optB88-vdW//r2SCAN+rVV10 predicts that the reaction O-H* + Mo(cht)(CO)3 → O-Mo(CO)3(cht·H)* (Mo(cht)(CO)3 = tricarbonyl(cycloheptatriene)molybdenum) on amorphous HfO2 surface bearing 6.7 OH groups per nm² (1.19 nm² supercell) (remark: r2SCAN+rVV10 missed its lab check on barriers; a higher saddle may lie on the way; a lower path may exist; one patch of a glass that a learned potential made) has an activation barrier (from the adsorbed state) of 1.68 eV and a transition-state energy (relative to the separated reactants) of 0.38 eV.
r2SCAN+rVV10 predicts that Mo(CO)6 adsorbed on a full inhibitor layer of trichloro(propyl)silane (bound by Si(nPr)Cl3 → SiC3H7* + 3 Cl*; 1.3 per nm²), less one molecule per cell, on bare W(110) slab (1.48 nm² supercell) (remark: the adsorbed molecule has taken so much charge that it has all but reacted) has a shortest distance from the molecule's Mo to the surface's W of 2.73 Å.
transition-state theory on optB88-vdW//r2SCAN+rVV10 gives (cyclopentadienyl)tris(dimethylamido)hafnium adsorbed on a full inhibitor layer of octylphosphonic acid (bound by OctPO3H2 → PC8H18O3* + ½ H2; 5.4 per nm²) on bare Cu(111) (1.48 nm² cell, gas at 10 Pa) (remark: not checked against measurements; with estimated vibrations) a log10 of the equilibrium fractional coverage by the intact molecule, ignoring reactions (250 °C) of -8.6.
transition-state theory on rev-vdW-DF2//r2SCAN+rVV10 predicts that the reaction HfCp2Me2 → C12H15Hf* + H* (by C-H scission; HfCp2Me2 = bis(cyclopentadienyl)dimethylhafnium) at a full inhibitor layer of (dimethylamino)trimethylsilane (bound by SiMe3(NMe2) → SiC5H14N* + ½ H2; 1.9 per nm²) on bare Ru(0001) slab (1.57 nm² supercell, gas pressure 10 Pa) (remark: not checked against measurements; assumes that the H is carried off; the inhibitors move aside, over an unknown barrier; with estimated vibrations) has a log10 of the net rate per site in s⁻¹, ignoring competing reactions (150 °C) of -2.9, a log10 of the net rate per site in s⁻¹, ignoring competing reactions (250 °C) of -3.0 and a log10 of the net rate per site in s⁻¹, ignoring competing reactions (350 °C) of -3.0.
rev-vdW-DF2//r2SCAN+rVV10 predicts that the reaction O-[C10H23Si]* + MoO2Cl2 → O-MoOCl2(O[C10H23Si])* at a full inhibitor layer of (dimethylamino)dimethyl(octyl)silane (bound by SiMe2(nOct)(NMe2) + H* → SiC10H23* + C2H7N; 2.8 per nm²) on amorphous SiO2 surface bearing 4.1 OH groups per nm² (1.45 nm² supercell) (remark: not checked against measurements; an unconfirmed saddle; one patch of a glass that a learned potential made; the slab has a lower form) has a transition-state energy (relative to the separated reactants) of 1.54 eV and an activation barrier (from the adsorbed state) of 2.12 eV.
transition-state theory on r2SCAN+rVV10 predicts that the reaction Ru(EtCp)(NC4H4) → C11H12NRu* + H* (by C-H scission, on the surface's metal atoms; Ru(EtCp)(NC4H4) = (ethylcyclopentadienyl)(pyrrolyl)ruthenium) at a full inhibitor layer of butanethiol (bound by BuSH → C4H9S* + ½ H2; 5.6 per nm²) on clean TiN(100) (1.78 nm² supercell, gas pressure 10 Pa) (remark: not checked against measurements; a structure isn't fully relaxed; from a constrained structure, not a true saddle; its electronic state is in doubt; the inhibitors move aside, over an unknown barrier; the reference layer relaxed to a lower form; with estimated vibrations) has a Arrhenius activation energy of the reaction from the adsorbed state (250 °C) of 6.16 eV, a log10 of the prefactor of the reaction from the adsorbed state in s⁻¹ (250 °C) of 13.1 and a log10 of the rate constant of the reaction from the adsorbed state in s⁻¹ (250 °C) of -46.2.